Simulation summary

Formula & Case & Functional & Remark & Result \\
\hline
pristine α-quartz SiO$_{2}$(0001) reconstructed to close the surface with siloxane bridges & reaction H2 → H* + H* (dissociative adsorption), periodic cell with a 1.44 nm² cross section & r2SCAN+rVV10 & another bond may react more easily; may be largely strain & final length of the H-O bond formed in the reaction 0.96 Å; final length of the H-Si bond formed in the reaction 1.45 Å \\
bare wurtzite ZnO(10-10) & reaction H2 → H* + H* (dissociative adsorption), periodic cell with a 1.34 nm² cross section & r2SCAN+rVV10 & a product with both H on O may be much lower & final length of the H-O bond formed in the reaction 0.98 Å; final length of the H-Zn bond formed in the reaction 1.57 Å \\